In the lab, CaC2 (α) shows a formation enthalpy of -62.8 kJ/mol (298 K). According to LDA, CaC2-III (space group C2/m, monoclinic) has a formation energy from the elements of 0.1 eV per atom. According to PBE, tetragonal Ca2 Hf1 O6 Sn1 (space group I4/m, tetragonal) has a density ρ of 6.008 g cm⁻³, an average nearest-neighbor distance of 2.148 Å, a lattice parameter a of 5.656 Å, a c of 8.180 Å and a mean Ca-site bond distance (CN = 8) of 2.661 Å.